With DFT (r2SCAN), we obtain for an unsupported (100) film with a thickness of 2.93 nm, made of orthorhombic SiTi (#62) (36 atomic layers thick, terminated on each side by Ti 0.86 Å above the next Si plane before relaxation, current in the [001] direction at 300 K) (remark: not checked against measurements) a width-normalised ballistic conductance for a chemical potential shift of -0.2 eV of 9.93 G₀/nm, a width-normalised ballistic conductance for a chemical potential shift of -0.1 eV of 7.10 G₀/nm, a width-normalised ballistic conductance for a chemical potential shift of +0.1 eV of 9.83 G₀/nm and a width-normalised ballistic conductance for a chemical potential shift of +0.2 eV of 11.4 G₀/nm. With DFT (r2SCAN), we obtain for the oxygen vacancy near the interface between HfO2 and In-terminated InP(001) (0.3 Å into the amorphous HfO2 from interface 1, the upper cation-terminated (001) face of InP against HfO2, at a site bonded to 1 Hf + 2 In) (remark: one site in one model; includes a wider rearrangement of the stack; not converged with the cell's size; a lower structure may be missing; the same calculation in HSE06 missed its lab check) an effective correlation energy U for defect charge q = +1 of -1.01 eV. With ωB97M-V/SMD//B3LYP-D4, we obtain for the third transition state in the aqueous cleavage of the Si-N bond of Si(NH2)(OH)2-NH2 (a cluster model of silicon nitride) by HF with HCl (3 further explicit waters, etchant at 1 mol/L, its parts already together, associative path; at this point: 3 H transfers) a Wiberg bond index of the Si–N bond to the leaving group of 0.44, an IAO charge on the central Si atom of 1.87 e and a leaving-nitrogen IAO charge of -0.78 e. Calculations on one CH4 molecule on a suspended h-BN monolayer with an H-passivated 13-atom hole (three rings sharing one B), one H on each of its 9 rim atoms (permeation TS) with r2SCAN+rVV10 yield a ν_harm of the permeant's 7th highest vibration with the membrane immobilised of 1316 cm⁻¹, a ν_harm of the permeant's 8th highest vibration with the membrane immobilised of 1314 cm⁻¹, a ν_harm of the permeant's 9th highest vibration with the membrane immobilised of 1309 cm⁻¹, a ν_harm of the permeant's 10th highest vibration with the membrane immobilised of 195 cm⁻¹, a ν_harm of the permeant's 11th highest vibration with the membrane immobilised of 138 cm⁻¹ and a ν‡ along the reaction coordinate (sheet held fixed) of 116 cm⁻¹. Calculations on a single C atom inserted into amorphous TaN (single cell, most stable site, Ta neighbors at 2.10, 2.10, 2.11, 2.28, 2.34, 2.39 Å) with DFT (r2SCAN) (remark: a most stable site has a host atom moved to another place, and a lower one may have been missed; a learned potential made the glass) yield a ν_min of the three C modes (host fixed) of 459 cm⁻¹, a second-highest of the three vibrational frequencies of C in the frozen host of 669 cm⁻¹ and a C vibrational frequency (frozen host, highest of three modes) of 765 cm⁻¹. With r2SCAN+rVV10 + harmonic transition-state theory on rescaled r2SCAN geometries and vibrations, we obtain for interstitial bromine diffusion in hexagonal Si2V (#180) (Br on the Si site with that Si atom displaced, fastest direction, in the (001) plane, 1 bar Br2, dilute limit, no compound formation) (remark: not checked against measurements; the lowest interstitial has a host atom off its site, which may take a high barrier to reach; in the undisturbed crystal it would dissolve less, bind to vacancies much more strongly and perhaps move faster; the small cell strains the saddle, raising its energy) a log10 permeability in atoms/(m·s) at 100 °C of -113.7, a log10 permeability in atoms/(m·s) at 400 °C of -55.6 and a log10 permeability in atoms/(m·s) at 800 °C of -28.6. With TASK on r2SCAN geometries, we obtain for InGaZnO4 (R3m) containing 1.4×10²¹ cm⁻³ of Sc_Zn defects (11.1% of Zn sites) (crystalline, separate Ga and Zn layers, periodic dopants (q = 0), undoped r2SCAN cell, w/o SOC) (remark: not checked against measurements) a n/ND of 1. With DFT (r2SCAN), we obtain for an O atom (bonded to 1 Ga and 2 Zn at 1.78 to 1.95 Å) in amorphous Ga-Zn oxide (Ga:Zn = 1:1) (defect-free, quenched sample 4) (remark: such values missed their lab check; a learned potential made the glass) a ¹⁷O NMR quadrupolar coupling parameter C_Q of 5.10 MHz and an asymmetry parameter of the nuclear quadrupole interaction of 0.68. Calculations on subsurface Cl_i in Mo(111) (areal chlorine concentration 1.9 nm⁻², lowest-energy configuration with the atom 2.15–4.3 Å below the surface) with rev-vdW-DF2 yield a h_Cl above the clean-surface top atomic plane of -4.45 angstrom, a r(Cl–nearest Mo) of 2.19 angstrom and a Bader effective charge of Cl of -0.91 e. With RPBE, we obtain for an added Cl atom in orthorhombic NiSi (#62) (kick-out configuration on an Si site) (remark: not checked against measurements; a lower pair with a displaced host atom isn't counted) a relative formation energy of Cl (most stable site = 0) under extreme Ni-rich conditions, at which a native defect forms at no energy cost of 2.95 eV, a relative formation energy of Cl (most stable site = 0) under extreme Si-rich conditions, at which a native defect forms at no energy cost of 1.49 eV and a formation energy relative to the most stable Cl site, at the midpoint of the chemical potential range of 2.01 eV. Calculations on interstitial O near the a-Al2O3/a-InGa3Zn2O8 interface (0.8 Å into the amorphous InGa3Zn2O8 from interface 1, bonded to 1 O + 1 Zn at charge +1, bonded to 1 Al + 1 Ga + 1 Zn at charge -2, Fermi level at the VBM of amorphous InGa3Zn2O8, against O2 molecules) with DFT (r2SCAN) (remark: one site in one model; includes a wider rearrangement of the stack; the defect moves or rebonds away from this site; not converged with the cell's size; its depth differs with its charge; not checked against measurements) yield a defect formation energy E_f for q = -2 of 3.04 eV. With LAK on r2SCAN geometries, we obtain for an O atom (bonded to 1 In and 3 Zn; to 1 In and 2 Zn without the defect; 2.96 Å from the defect) at interstitial H (charge -1; as a hydroxyl; nearest metals Zn at 2.3 Å, Zn at 2.3 Å, Zn at 2.5 Å, Zn at 2.6 Å and Zn at 2.8 Å) in a-InGaZnO (In:Ga:Zn = 2:1:3) (remark: such values missed their lab check; a learned potential made the glass; metals trap two of the electrons, and in HSE06 such forms are almost never as stable as charge +1; includes a lasting rearrangement of the glass) a ¹⁷O NMR quadrupolar coupling parameter C_Q of 2.25 MHz. With DFT (r2SCAN), we obtain for a Ga atom (bonded to 5 O; 3.30 Å from the defect) at an O vacancy (charge +2; the missing O was bonded to 2 In and 1 Ga; nearest metals In at 2.1 Å, Ga at 2.2 Å, In at 2.5 Å, In at 2.9 Å and In at 3.1 Å) in amorphous ternary oxide containing indium and gallium in a mole ratio of 1 to 2 (remark: not checked against measurements; a learned potential made the glass; includes a lasting rearrangement of the glass; without the cell's charged background, about 0.2 eV higher per unit of positive charge; with the core hole its sign may differ) an initial-state Ga 1s core-level binding energy shift relative to the Ga average in the defect-free film of 0.19 eV and a ΔEB(Ga 1s, initial state) with respect to the same site in the defect-free cell of 0.00 eV. Calculations on Ru(C2H5)Cp(CO)2 adsorbed on Ru(10-15) precovered with 4.1 C2H5 per nm² (supercell area of 1.69 nm²) with RPBE//rev-vdW-DF2 (remark: the same calculation in rev-vdW-DF2 missed its lab check on clean surfaces; it binds differently on the clean surface) yield a ΔΔE_ads vs. clean surface (positive = weaker binding) of 1.74 eV. Calculations on breakdown of CHCHCCCH already adsorbed on Co/Si-terminated CoSi2(110) into C2H2* and CHCC* with harmonic transition-state theory on rev-vdW-DF2 (remark: this method missed its lab check on barriers; the surface itself rearranges) yield a log10(kf/s⁻¹) at 200 °C of -2.1, a log10(kf/s⁻¹) at 300 °C of 0.7 and a log10(kf/s⁻¹) at 400 °C of 2.6. Calculations on one Br atom captured by the Al monovacancy in cubic AlOs (#221) (Br coordinated by 8 Os and 6 Al, vacancy formation energy included, Br from HBr releasing H2, removed Al referenced to elemental Al) with RPBE on rescaled r2SCAN geometries (remark: not checked against measurements) yield a solution energy E_sol excluding zero-point energy of 5.90 eV and an energy of dissolution (r2SCAN ZPVE included) of 5.90 eV. With DFT (PBEsol), we obtain for the band of the antisymmetric Zn-O stretch of O bonded to Al and two Zn (mixed with the skeletal bend at Al bonded to two Cl and two O; one mode per cell) at the reacting site before the step O-H* + O-AlCl2* → (O)2AlCl* + HCl (earlier: AlCl3 monomer binds at O-H and loses Cl as HCl) on amorphous InGaZnO4 surface model (OH coverage = 6.9 nm⁻²) (1.2 nm² surface cell) (remark: not checked against measurements; one small patch, and a learned potential made the glass; other bonds also changed, which the equation doesn't show; rough, from few k-points) an infrared band strength per cell, summed over the two in-plane axes of 69 km/mol. With r2SCAN+rVV10, we obtain for the reaction O-AlMe(OiPr)* + H2O → O-Al(OH)(OiPr)* + CH4 (co-reactant's ligand exchange; following O-H* + AlMe2(OiPr) → O-AlMe(OiPr)* + CH4; the grafted Al is bonded to two O of the surface) on hydroxylated ZrO2(-111) of the monoclinic phase, with 4.5 bridging OH groups per nm² (cell area 1.33 nm²) (remark: this method missed its lab check on barriers; a higher saddle may lie on the way; the barrier may be largely the molecule's release from another site) an E_act (adsorbed reactants → TS) of 1.28 eV, a transition-state energy relative to the separated reactants of 0.02 eV and a transition-state energy relative to the adsorbed products of 1.82 eV. Calculations on gaseous GaH(NMe2) (name: (dimethylamido)hydridogallium) with binary-encounter-Bethe (BEB) theory on G0W0 levels//ωB97X-D3(BJ) (remark: not checked against measurements) yield a Maxwellian electron-impact ionization rate coefficient at Te = 2 eV of 6.4e-16 m³/s, a Maxwellian electron-impact ionization rate coefficient at Te = 3 eV of 3.9e-15 m³/s, a Maxwellian electron-impact ionization rate coefficient at Te = 5 eV of 2e-14 m³/s and a Maxwellian electron-impact ionization rate coefficient at Te = 10 eV of 9.4e-14 m³/s. Calculations on an O atom (bonded to 2 Ga and 1 Zn; 3.11 Å from the defect) at interstitial H (charge +1; as a hydroxyl; nearest metals Ga at 2.3 Å, Zn at 2.5 Å, In at 2.6 Å, Ga at 3.0 Å and In at 3.2 Å) in amorphous In-Ga-Zn oxide (In:Ga:Zn = 2:3:1) with DFT (r2SCAN) (remark: such values missed their lab check; a learned potential made the glass) yield a ¹⁷O NMR quadrupolar coupling parameter C_Q of 4.67 MHz and an asymmetry parameter of the nuclear quadrupole interaction of 0.42. With PBEsol on rescaled r2SCAN geometries, we obtain for a single C atom inserted into amorphous TiN (single cell, lowest-energy configuration, local environment Ti (2.10, 2.12, 2.13, 2.15, 2.20, 2.28 Å), no ZPE) (remark: not checked against measurements; a site's energy may be too low, if the glass itself settled; a most stable site has a host atom moved to another place, and a lower one may have been missed; a learned potential made the glass) an E_sol per atom at the most stable site, diamond reference of -0.59 eV. With harmonic transition-state theory on r2SCAN+rVV10//rev-vdW-DF2, we obtain for the reaction Rh(C2H4)2(acac)* → Rh(C2H4)(acac)* + C2H4* on Rh(111) precovered with 10.2 Si per nm² (1.57 nm² cell, acac: acetylacetonate) (remark: the same calculation in rev-vdW-DF2 missed its lab check on clean surfaces' barriers; the surface itself rearranges; a bond is so stretched that an adsorbate may be little more than its pieces; an adsorbed state may be short-lived; no saddle was found on the path; the slab's lower magnetic state isn't used; may be too fast, as any rise to the separated fragments isn't counted; further bonds break past the saddle) a log10(kf/s⁻¹) at 200 °C of 8.3, a log10(kf/s⁻¹) at 300 °C of 9.7 and a log10(kf/s⁻¹) at 400 °C of 10.7. Calculations on the reaction SiHCl3* → SiHCl2* + Cl* on Si-terminated tetragonal WSi2(112) precovered with 9.6 CO per nm² (1.24 nm² cell) with rev-vdW-DF2 (remark: this method missed its lab check on clean surfaces' barriers; the surface itself rearranges; the layer rearranges into a lower form than its reference; the layer has a lower arrangement that the search missed; counts from the reactant's rearranged layer; the top may be too high, as its layer is in a higher form than the reactant's; the search may have missed a lower arrangement of the layer; may include a further rebuilding of the surface; the layer is metastable) yield a transition-state energy relative to the adsorbed reactant of 1.20 eV. With r2SCAN with HSE06 band edges, we obtain for an interstitial potassium atom (K_i) in orthorhombic MgO2Zn (#26) (alloy with ordered site occupancies, growth conditions best suited to forming the defect, μ_K − μ_K(elemental) = -0.62 eV) (remark: a lower state may be missing; the host itself is unstable; the chemical potentials are unsure; not checked against measurements) an energy of formation for net charge +1 with the electron chemical potential at the VBM of 0.88 eV and an E_form (EF at midgap) of 2.82 eV. With r2SCAN-D4/SMD//B3LYP-D4, we obtain for Zn-Te bond breaking by OH⁻(aq) in ZnTe modeled as a Zn(OH)(H2O)2-TeH cluster (explicit solvation by 3 extra waters, 1 molar etchant, hydrolytic mechanism) (remark: this method missed its lab check; the metal has fewer neighbors than in many solids, so may react far more easily than its film; the metal may hold too few waters; ωB97M-V's barriers on metals are below measured ones) a Gibbs free energy barrier at 25 °C (largest rise from the reactants or any preceding minimum) of 43.2 kJ/mol and a log10 of the pseudo-first-order Eyring rate constant per bond in s⁻¹ at 25 °C and 1 mol/L etchant of 5.2. With G0W0@ωB97X-D3(BJ)//ωB97X-D3(BJ), we obtain for gaseous SbF (name: antimony monofluoride) (remark: not checked against measurements) a binding energy of occupied level 1 counted down from the HOMO, degenerate levels counted once of 8.9 eV, a binding energy of occupied level 2 counted down from the HOMO, degenerate levels counted once of 13.2 eV, a binding energy of occupied level 3 counted down from the HOMO, degenerate levels counted once of 14.2 eV, a binding energy of occupied level 4 counted down from the HOMO, degenerate levels counted once of 14.2 eV, a binding energy of occupied level 5 counted down from the HOMO, degenerate levels counted once of 14.7 eV and a binding energy of occupied level 6 counted down from the HOMO, degenerate levels counted once of 17.3 eV. Calculations on the gas-phase ligand exchange YCp3 + Al(CH3)3 → Y(CH3)Cp2 + Al(CH3)2Cp with ωB97X-D3(BJ) yield a new Y–C bond length in the first product of 2.37 angstrom, a Mayer bond index for the Y-C bond formed in the first product of 0.95, an Y Hirshfeld charge (first product) of 0.62 e, a length of the new aluminum–carbon bond in the second reaction product of 2.26 angstrom, a Mayer bond index for the Al-C bond formed in the second product of 1.88 and a Hirshfeld charge at the Al center of the second product of 0.50 e. Calculations on a niobium atom occupying a germanium lattice site (NbGe) in orthorhombic GeSe with r2SCAN+rVV10 with HSE06 band edges (remark: less sure for a partly filled d or f shell; a charge may not be stable) yield a (+1/+2) CTL above the VBM of 0.11 eV, a (+1/+2) CTL below the CBM of 1.25 eV, a (−1/0) CTL above the VBM of 1.12 eV, a (−1/0) CTL below the CBM of 0.24 eV, a (−2/−1) CTL above the VBM of 1.34 eV and a (−2/−1) CTL below the CBM of 0.02 eV. With transition-state theory on rev-vdW-DF2//r2SCAN+rVV10, we obtain for the etch step NF3(g) → F (on 1 Ga) + NF2 (on 1 P) (NF3 breaking its N-F bond) on clean GaP(110) surface (1.25 nm² supercell) (remark: not checked against measurements) a log10(rate/s⁻¹) per free site, from the gas at 1 Torr and 25 °C of 2.5, a log10(rate/s⁻¹) per free site, from the gas at 1 Torr and 250 °C of 2.5, a log10(rate/s⁻¹) per free site, from the gas at 1 Torr and 600 °C of 2.7 and a log10 of the first-order rate constant in s⁻¹ for reaction of the adsorbed reactant at 25 °C of 11.2. With TASK on r2SCAN geometries, we obtain for cubic SrTiO3 (Pm-3m) containing 1.0×10²¹ cm⁻³ substitutional Y on Sr sites (6.25% site fraction) (periodically repeated neutral dopants, lattice constants fixed at the undoped r2SCAN values, no SOC) (remark: not checked against measurements; forms that distort the whole host were lower) a band velocity at the Fermi surface normalized to the undoped band's (corrected for the dopant array's band folding) of 0.98, a spectral weight of the unfolded band at the Fermi surface of 99 %, an Y band character at EF of 0.2 % and a wavefunction weight of the undoped band on the replaced atom at kF of 0.1 %. Calculations on zirconium diffusion via vacancies in tetragonal CNTi2 (#141) (alloy with ordered site occupancy, diffusing atom at a Ti lattice site, forming a pair with a missing Ti atom) with PBEsol on r2SCAN geometries (remark: the same calculation in r2SCAN missed its lab check) yield an Ea for diffusion at constant cv of 4.65 eV. With hybrid DFT (HSE06), we obtain for nitrogen on a lattice site neighboring nitrogen on a lattice site (NC–NC) in cubic C (#227) (charge +1, spin 1/2, about D3d symmetry, nucleus: C with 4 C at 1.54 Å, 4.85 Å from the atom with the most spin, mean of 6 alike) a ¹³C isotropic hyperfine parameter a_iso of 1.52 MHz, a dipolar ¹³C hyperfine coupling constant T (A∥ = a_iso + 2T) of 0.19 MHz, a spin density integrated over the atom's Voronoi cell of 0.001 electrons and a net p-electron spin within the atom's projector augmented-wave sphere of 0.001 electrons.